Calculated properties

According to PET-MAD-S 1.6 (machine-learned potential), Hf3TaCN3 (space group Immm) has a ΔE_f of -1.57 eV/atom.
According to DFT (PBEsol), Cs2K2ZnBi2 (space group R-3m) has a ΔE_f of -0.35 eV/atom.
According to AM05, Mg2LaBiO6 (space group R-3) has a ΔE_f of -2.13 eV/atom.
At the DFT (PBEsol) level, KClF2 (space group R-3m) shows a ΔE_f of -1.73 eV/atom.
At the WC level, MgLaZn2In (space group I-4m2) shows a ΔE_f of -0.37 eV/atom.
According to PET-OMAD-S (machine-learned potential), ordered InP0.4As0.6 (space group Cm) has a ΔE_f of -0.20 eV/atom.
At the DFT-LDA level, InSeF (space group P6_3mc) shows a ΔE_f of -1.40 eV/atom.
According to BEEF-vdW, Ga3AlSb2PN (space group Pm) has a ΔE_f of -0.16 eV/atom.
At the HSE06 hybrid DFT level, LiCuGa2Se3S (space group Cm) shows a ΔE_f of -0.85 eV/atom.
According to PET-OMat-S (machine-learned potential), ordered Cd0.5Hg0.5Se (space group P4/mmm) has a ΔE_f of -0.26 eV/atom.
According to DFT-LDA, InGaSSe (space group P6_3mc) has a ΔE_f of -0.55 eV/atom.
At the r2SCAN+D3(BJ) level, HfTe2S (space group P2_1/m) shows a ΔE_f of -0.94 eV/atom.
At the PET-OMat-S (machine-learned potential) level, ScHf2B6 (space group P6/mmm) shows a ΔE_f of -0.97 eV/atom.
According to MACE-MPA-0+D3(BJ) (machine-learned potential), Ga2SeS4 (space group C2/m) has a ΔE_f of -0.51 eV/atom.
According to HSE06 hybrid DFT, Rh4Sn7Pb (space group P-43m) has a ΔE_f of -0.48 eV/atom.
According to r2SCAN meta-GGA, strontium tungsten oxide (space group P2/c) has a ΔE_f of -2.83 eV/atom. Measurements on SrWO4 (tetragonal, I41/a) find a formation enthalpy of -1639.7 kJ/mol (298 K).